Calculated properties

When a (110)-oriented film of IrMo (approximately 10 Å thick, {100} in cubic notation, with cobalt replacing the outermost iridium) is calculated with vdW-DF-cx, the density of states within about 0.2 eV of the Fermi level is 1.091 states/eV per atom and the spin polarisation near the Fermi level is -14.66 %. When hexagonal In₃Cu₂RhMg₃ (101̄0) in P6̄2m, no. 189 (t_film = 6.6 Å) is calculated with PBEsol, the density of states within about 0.2 eV of the Fermi level is 0.431 states/eV per atom. We ran HLE17 on monoclinic V₂TaN (001) in C2/m, no. 12 (t_film = 8.4 Å) (remark: doubtful) and found that its density of states within about 0.2 eV of the Fermi level is 0.715 states/eV per atom, its spin polarisation near the Fermi level is 48.64 % and its largest spin moment on one atom is 2.718 μB. When hexagonal Ti₂PBi in P6₃/mmc, no. 194 is calculated with vdW-DF2, the density of states within about 0.2 eV of the Fermi level is 0.460 states/eV per atom. We ran rev-vdW-DF2 on a 2D form of tetragonal SnPd₅Se₂ in I4/mmm, no. 139 (2-layer) and found that its density of states within about 0.2 eV of the Fermi level is 0.462 states/eV per atom. When cubic ZnAuPdSc (110) in F4̄3m, no. 216 (t_film = 11.3 Å) is calculated with LDA (remark: doubtful: the k-mesh, or the interpolation on it, may be too coarse), the density of states within about 0.2 eV of the Fermi level is 0.610 states/eV per atom. We ran PBEsol on NiAs-type SnIr in P6₃/mmc, no. 194 and found that its density of states within about 0.2 eV of the Fermi level is 0.393 states/eV per atom and its mean Fermi velocity is 7.969 10⁵ m/s. When tetragonal Ag₈Sb (100) in I4/mmm, no. 139 (t_film = 17.4 Å) is calculated with LDA, the density of states within about 0.2 eV of the Fermi level is 0.319 states/eV per atom.